Calculated properties

Calculations on KClF6 [R-3m] (biaxially strained by +1.6% in the (11-20) plane) with r²SCAN (remark: doubtful) yield a hole conductivity effective mass (directional harmonic mean) of 4.180 mₑ.
With SCAN, we obtain for Cs2LaRuO6 (cesium lanthanum ruthenium oxide) [Fm-3m] an average volume per atom of 16.2 Å^3/atom.